Within r²SCAN, Ba2H3F18AsB2 (space group P63/mmc) is found to have a dNN(H–F) of 1.00 Å, a dNN(B–F) of 1.40 Å, a dNN(As–F) of 1.74 Å and a dNN(Ba–F) of 2.67 Å.
Within r²SCAN+U+rVV10, AlMnBr5 (space group C2/c) is found to have a dNN(Al–Br) of 2.31 Å and a dNN(Mn–Br) of 2.59 Å.
TlBa2(OH)7 (space group C2/c) was studied in r²SCAN, where its dNN(O–H) equals 0.96 Å, its dNN(Tl–O) equals 2.18 Å and its dNN(Ba–O) equals 2.66 Å.
Within r²SCAN, BiNaO2 (space group C2/c) is found to have a dNN(Bi–O) of 2.10 Å and a dNN(Na–O) of 2.39 Å.